DFT results

crystal, symmetry, case, theory, remark, surface energy [J/m²]
orthorhombic LiO3Ru, No. 62, "(001) face, 10.0 Å thick", HSE06, doubtful: it includes the strain energy of another functional's geometry, 0.35
monoclinic Au5Pd7, No. 12, "(100) face, 19.2 Å thick", PBEsol, -, 1.51